First-principles data

YV7S14 in P-3, trigonal was studied in DFT-r2SCAN, where its calculated band gap equals 0.00 eV.
Within DFT-r2SCAN, Li2V6C11 in Fmmm, orthorhombic is found to have a magnetization M of 0.00 μB/atom.